Calculated properties

bare Ru(0001) surface relative to amorphous SiO2 with 4.1 OH nm⁻², initial uptake of (cyclopentadienyl)tris(dimethylamido)hafnium after the inhibitor butanal (100 Pa; a layer with a one-molecule gap in each cell wherever it stays), precursor pressure of 10 Pa by transition-state theory on rev-vdW-DF2//r2SCAN+rVV10 (no better than guessing on published processes) (remark: this method missed its lab check on sticking probabilities; first steps on ideal surfaces, not a film's selectivity; one patch of a glass that a learned potential made; the slab has a lower form; this approach missed its lab check on selectivity; uptake on Ru(0001) may be too high) -> log10 of the relative uptake rate on Ru(0001) versus SiO2 at 150 °C -6.5, log10 of the relative uptake rate on Ru(0001) versus SiO2 at 250 °C -7.3, log10 of the relative uptake rate on Ru(0001) versus SiO2 at 350 °C -7.8